{"compound": "PbU", "space_group": "Pm-3m, no. 221", "method": "DFT-r2SCAN", "net magnetic moment μ [μB per atom]": 1.87}
{"compound": "Pu3Si2", "space_group": "P4/mbm, no. 127", "method": "DFT-HSE06", "net magnetic moment μ [μB per atom]": 3.53}